First-principles data

Compound & Symmetry & Method & Result \\
\hline
Cu$_4$MgZr & F$\bar{4}$3m & r²SCAN & density of states within about 0.2 eV of the Fermi energy 0.408 states/eV per atom \\
PdZn & Pmmn & HSE & density of states within about 0.2 eV of the Fermi energy 0.243 states/eV per atom; average band velocity magnitude at E$_F$ 10.41 10⁵ m/s; Hill shear modulus 23.13 GPa; Young's modulus E in the Hill approximation 65.28 GPa; Poisson's ratio (Voigt–Reuss–Hill average) 0.411; polycrystalline P-wave velocity 3.967 km/s \\